ScO2 (P42/mnm) by DFT-PBE => ΔE_f -2.54 eV atom⁻¹
Li2HgO2 (R-3m) by DD-r2SCANH with spin-orbit coupling => calculated electronic band gap 4.24 eV
EuRe4B4 (P42/n) by DFT-r2SCAN => volume 13.0 A^3/atom
CsRbO (R-3m) by r2SCAN+rVV10 => calculated minimum vertical gap of the isolated monolayer minus its band gap 0.49 eV, ionisation energy of a free-standing layer 1.62 eV, vacuum level difference across the freestanding monolayer 0.00 eV, calculated ΔE_g (free-standing 1L − bulk) -0.81 eV, net magnetic moment per unit area of a freestanding monolayer 0 μB per nm²
γ-LiBO2, gap: G0W0, wavelength: 589, thickness: 500 by r2SCAN with independent particles and G0W0's gap, at 589 nm => refractive index at 589 nm (for photon energies below the direct gap) 1.61, birefringence at 589 nm (if below the direct band gap) 0.008
Ag4Cu4O7 (I-4m2) by DFT-r2SCAN => total magnetic moment per atom 0.13 μ_B/atom
Na5CaSiP (P-6m2) by DFT-r2SCAN => density 1.75 g/cm³, energy relative to the most stable decomposition products 94 meV per atom, cohesive energy 2.24 eV atom⁻¹
Li2S (P-62m) by DFT-HSE06 => calculated smallest direct band-gap energy E_g,dir 4.58 eV
PdTiF6 (R-3) by DFT-HSE06 => calculated electronic band gap 4.22 eV
Ba2LaPaO6 (Fm-3m) by DFT-HSE06 => calculated electronic band gap 5.02 eV
BiIrSe2S (Pnma) by r2SCAN+rVV10 => volume 21.9 A^3/atom
LiAlSiTe4 (I-4) by HSEsol => total magnetic moment per atom 0.00 μ_B/atom